Computed values

Crystal, Space group, System, Functional, Remark, Result
TaFePtPd, I-4m2, (001)-plane biaxial strain: +1%, MS1, -, density of states within about 0.2 eV of the Fermi energy 0.477 states/eV per atom; mean magnitude of the group velocity on the Fermi surface 3.983 10⁵ m/s; spin polarization near the Fermi level -32.28 %; highest spin moment of any atom 2.234 Bohr magnetons; energy relative to the unstrained structure 2.868 meV per atom; mean biaxial stress (tension positive) 3.164 GPa
InGa2Al2As5, Imm2, -, r2SCAN, -, cell volume per atom 23.9 A^3/atom
HfSn2, Cmcm, -, PBEsol, -, cell volume per atom 22.1 A^3/atom
Al3P2As, P3m1, pressurized to 3 GPa, N12-SX, -, calculated bandgap 2.05 eV
TiMo2Si2C5, P3m1, -, r2SCAN, -, cell volume per atom 11.8 A^3/atom
Ge2BiSbTe5, Cm, -, HSE06, doubtful: the gap is so narrow that the bands may be crossed or inverted, "calculated direct gap Eg,dir 0.420 eV"
TiNbCN, P-3m1, -, optB88-vdW, -, density of states within about 0.2 eV of the Fermi energy 0.405 states/eV per atom
KYPo2, P6_3/mmc, -, PET-MAD-S 1.6 (machine-learned potential), without LO-TO splitting, highest-frequency Γ mode without LO–TO splitting 173 cm-1
Ba3SiSeS3O, R3m, -, LDA, -, mixing enthalpy with respect to R3m Ba3SiS4O and R3m Ba3SiSe4O -1.977 meV per atom
SrMgAg2In2, P-3m1, shear strain of +3% between the [1-100] and [0001] directions, LDA (VWN), -, density of states within about 0.2 eV of the Fermi energy 0.430 states/eV per atom
ScInPbCl6, P312, -, PBEsol, -, elastic constant C33 14.12 GPa; elastic constant C44 6.71 GPa; Voigt-Reuss-Hill Poisson ratio ν_VRH 0.364; vL (polycrystal) 2.613 km/s; isotropic aggregate VS 1.207 km/s; Debye characteristic temperature from elastic data 129.2 K
In5GaP4Sb2, C222, -, r2SCAN, -, length of lattice vector a 6.042 Å; unit-cell parameter b 18.13 Å; c-axis lattice parameter 6.043 Å; ρ_calc 5.073 g/cm^3; mean nearest-neighbour distance 2.548 Å; mean separation ⟨d⟩ between phosphorus and its 4 closest neighbors 2.548 Å
Ba3Ga2O6, I4/mmm, -, SCAN+rVV10, -, me* 0.37 m0
Ba6NaCd2In3, Immm, +2% biaxial strain in the (010) plane, HSE06, -, density of states within about 0.4 eV of the Fermi energy 0.722 states/eV per atom; energy relative to the unstrained structure 3.008 meV per atom; mean biaxial stress (tension positive) 0.552 GPa
Rb2NaInI4, P2/m, (100)-plane biaxial strain: -0.75%, PBEsol, -, cell volume per atom 42.1 A^3/atom
Fe5Al2, R-3m, -, HSE06, doubtful, ΔHf -0.17 eV/atom
Ti4S5O, C2, -, SevenNet-l3i5 (machine-learned potential), -, Debye characteristic temperature from elastic data 472.9 K
AlSbO4, P2_1, -, PBEsol, -, cell volume per atom 19.4 A^3/atom
Pd4Ga, Cmmm, -, PBEsol, -, compression modulus 168 GPa
Hf2ZrSSe5, P3m1, -, rVV10, without LO-TO splitting, highest-frequency Γ mode without LO–TO splitting 287 cm-1
Cd3Hg2S5, R3m, -, TPSS, doubtful: it includes the strain energy of another functional's geometry, ΔHf -0.40 eV/atom
Ta3Pd2, I4/mmm, (001)-plane biaxial strain: +2%, PBEsol, without LO-TO splitting, highest-frequency Γ mode without LO–TO splitting 182 cm-1
VMnGa, I4mm, +0.75% [001] uniaxial strain, r2SCAN, -, density of states within about 0.2 eV of the Fermi energy 0.959 states/eV per atom; mean magnitude of the group velocity on the Fermi surface 2.386 10⁵ m/s; energy relative to the unstrained structure 0.403 meV per atom; uniaxial normal stress (compression negative) 1.417 GPa
ScCu2, P6/mmm, -, LDA, -, ΔHf -0.21 eV/atom
VMo2, Cmcm, -, PBEsol, -, minimum optical phonon frequency ω_min at the Γ point (imaginary modes negative) 150.5 cm-1; electron-phonon coupling constant λ 0.267; mean free path of electrons at 300 K 15.14 nm
Li2NaZnF6, Fm-3m, -, r2SCAN+SOC, -, calculated bandgap 0.00 eV
Bi2STeBr2, P3m1, -, rVV10, -, compression modulus 26 GPa
TaNb2C2, P4/mbm, -, PBEsol, -, elastic constant C33 444.0 GPa; elastic constant C44 148.6 GPa; highest zone-center phonon frequency of the computed cell 551.6 cm-1; mixing enthalpy with respect to P4/mbm Nb3C2 and P4/mbm Ta3C2 -6.241 meV per atom; Voigt-Reuss-Hill Poisson ratio ν_VRH 0.276; vL (polycrystal) 6.662 km/s
InNbO4, Pnc2, -, WC, doubtful: it includes the strain energy of another functional's geometry, ΔHf -2.30 eV/atom
BaNi2Ga2, C2/m, -, PBEsol, -, cell volume per atom 19.8 A^3/atom
CaMnF6, R-3, (0001)-plane biaxial strain: +1.5%, PBEsol, without LO-TO splitting, highest-frequency Γ mode without LO–TO splitting 629 cm-1
CsPdBr3, C2/m, (100)-plane biaxial strain: +1.5%, PET-OMat-S (machine-learned potential), -, cell volume per atom 41.3 A^3/atom